First-principles data

PBEsol predicts that La4MnFe3Si4 (P-4m2) (+3% biaxial strain in the (110) plane) has an average volume per atom of 20.2 A^3/atom.

rev-vdW-DF2 gives MgGe3O4 (P4mm) a density of 4.213 g/cm^3, a mean nearest-neighbour distance of 2.037 Å, a lattice parameter a of 3.707 Å, a cell length c of 8.780 Å and an average distance from the Ge site to its 4 nearest neighbors of 2.103 Å.

PBE predicts that HgSiSb2 (P4/mmm) has a density of states N(E) averaged over approximately EF ± 0.2 eV of 0.412 states/eV per atom and a mean Fermi speed of 9.594 10⁵ m/s.

TPSS gives lithium niobate-type zinc metagermanate a calculated minimum direct energy gap of 1.541 eV.